{"compound": "Ru2SrP2", "space_group": "I4/mmm, no. 139", "system": "copper atom occupying a ruthenium lattice site, substitution level 1/10", "method": "HSE", "substitution energy E_sub [eV]": 2.0}
{"compound": "D022 TaPd3", "space_group": "I4/mmm", "system": "Pb substituting for Ta, 1 in 9", "method": "GGA-PBEsol", "substitution energy E_sub [eV]": 1.2}
{"compound": "Ni2ZrSi2", "space_group": "I4/mmm, no. 139", "system": "indium atom occupying a silicon lattice site, substitution level 1/10", "method": "GGA-PBEsol", "substitution energy E_sub [eV]": 2.6}
{"compound": "hexagonal GaInO3", "system": "yttrium atom occupying an indium lattice site, substitution level 1/6", "method": "GGA-PBEsol", "substitution energy E_sub [eV]": -4.7}
{"compound": "Ni7Sc3P4", "space_group": "C2/m, no. 12", "system": "platinum atom occupying a nickel lattice site (site 2 of 4), substitution level 1/14", "method": "SevenNet-l3i5 (machine-learned potential)", "substitution energy E_sub [eV]": 0.1}
{"compound": "InMn4Hf", "space_group": "F-43m, no. 216", "system": "tantalum atom occupying a hafnium lattice site, substitution level 1/4", "method": "r2SCAN+rVV10", "substitution energy E_sub [eV]": 0.8}
{"compound": "Ir5Mg2B2Ge", "space_group": "P4/mbm, no. 127", "system": "gallium atom occupying a boron lattice site, substitution level 1/8", "method": "r2SCAN+D3(BJ)-ATM", "substitution energy E_sub [eV]": 2.2}
{"compound": "wurtzite ZnSe", "space_group": "P63mc", "system": "Si substituting for Zn, 1 in 18", "method": "GGA-PBEsol", "substitution energy E_sub [eV]": 2.6}
{"compound": "Al3Cu2NiZr3", "space_group": "P31m, no. 157", "system": "iron atom occupying a copper lattice site, substitution level 1/6", "method": "MACE-MPA-0 (machine-learned potential)", "substitution energy E_sub [eV]": 0.1}
{"compound": "Zn2YBaGe2", "space_group": "P63/mmc, no. 194", "system": "copper atom occupying a zinc lattice site, substitution level 1/12", "method": "HSE", "remark": "doubtful: it includes the strain energy of another functional's geometry", "substitution energy E_sub [eV]": -0.4}
{"compound": "Mg2SiO4", "space_group": "P-3m1, no. 164", "system": "arsenic atom occupying a silicon lattice site, substitution level 1/6", "method": "LAK", "remark": "doubtful: it includes the strain energy of another functional's geometry", "substitution energy E_sub [eV]": 6.6}
{"compound": "Mg9Si5", "space_group": "P63/m", "system": "Bi substituting for Mg (11-fold site), 1 in 18", "method": "PET-OMat-S (machine-learned potential)", "substitution energy E_sub [eV]": 1.0}